orthorhombic La₂MnCuSi₄ in No. 38 by DFT (PBEsol) => volume 18.3 Å³ per atom
hexagonal FeCoPb in No. 194 by TPSS => net magnetic moment μ 1.23 Bohr magnetons per atom
orthorhombic TaMnRhPt in No. 47, up-up-down spin configuration by DFT-LDA (remark: doubtful) => energy difference ΔE with respect to the FM-initialised solution 46.60 meV per Mn atom
monoclinic Ti₈CoIr in No. 11, [001]–[100] shear strain: +2.25% by DFT (PBEsol) => density of states N(E) averaged over approximately E_F ± 0.4 eV 1.266 states/eV per atom, energy difference ΔE with respect to the unstrained lattice 1.543 meV/atom, shearing stress 1.437 GPa
trigonal TiP₂O₆F₂ in No. 164 by SevenNet-0+D3(BJ) (machine-learned potential) (remark: without LO-TO splitting) => highest Γ-point phonon frequency 1098 cm⁻¹
tetragonal SrPd₂Si₂ in No. 129 by r2SCAN meta-GGA => compression modulus 102 GPa
tetragonal Nb₃Cr₂ in No. 139 by r2SCAN meta-GGA => ρ 8.299 g/cm3, average distance from each atom to its closest neighbor 2.657 Å, lattice parameter a 3.111 Å, lattice parameter c 15.82 Å, mean first-shell distance at the Nb site 2.870 Å
monoclinic ScZrFeGe₂ in No. 12 by r2SCAN meta-GGA => density of states N(E) averaged over approximately E_F ± 0.2 eV 0.648 states/eV per atom